Computed values

AM05 gives Pd3PtSi4 (R3) a DOS within ~0.2 eV of E_F of 0.348 states/eV per atom.
r2SCAN+rVV10 predicts that Cu2SeBr2 (Pmmm) (at 2 GPa) has a DOS within ~0.2 eV of E_F of 0.751 states/eV per atom.
DFT-PBEsol predicts that Al3FeCo2Ni2 (I4mm) (+1.6% uniaxial strain along [100]) has a DOS within ~0.2 eV of E_F of 0.555 states/eV per atom, a spin polarisation near the Fermi level of -19.65 %, a highest spin magnetic moment among all atomic sites of 2.765 μ_B, an E_strain of 2.175 meV atom⁻¹ and a uniaxial tensile stress (negative in compression) of 4.128 GPa.
DFT-PBEsol gives alpha-MoSi2 (+1.6% uniaxial strain along [110], other dimensions held) a DOS within ~0.2 eV of E_F of 0.083 states/eV per atom, an E_strain of 4.884 meV atom⁻¹ and a uniaxial tensile stress (negative in compression) of 7.140 GPa.